Formula & Symmetry & Case & Theory & Remark & Result \\
\hline
CdMgPd$_{3}$Si & R3m & uniaxial [1$\bar{1}$00] strain of -1.6% & r2SCAN & - & mean atomic volume 16.1 Å^3/atom \\
NPdV$_{3}$ & Pm$\bar{3}$m & - & RPA@r²SCAN & - & E$_{f}$ -0.67 eV per atom \\
Ag$_{4}$Au$_{4}$BaCa$_{2}$Sr & C2/m & - & PBEsol & - & E$_{f}$ -0.49 eV per atom \\
ReFe4 & I4/mmm & - & SCAN & - & net magnetization 1.94 μ_B/atom \\
PS$_{2}$SeZn & C2/m & - & r²SCAN+D3(BJ) & - & mean atomic volume 20.9 Å^3/atom \\
Pt2CuZn5 & I4/mmm & - & LDA & - & DOS within ~0.2 eV of E$_{F}$ 0.309 states/eV per atom \\
AlGaS$_{8}$W$_{2}$ & Cm & under +6.75% shear between [010] and [100] & r2SCAN & without LO-TO splitting & highest optical phonon frequency at Γ 461 cm⁻¹ \\
AlB$_{2}$N$_{3}$ & P3m1 & at 3 GPa & HSE06 & - & calculated E$_{g}$ (direct) 5.798 eV \\